Computed values

Q: What does rev-vdW-DF2 give for Co(acac)2 on the Al/Co-terminated CoAl(110) surface (acac: acetylacetonate) (remark: the program warned about an electronic state)?
A: The adsorbate Co–C bond length is 2.00 Å.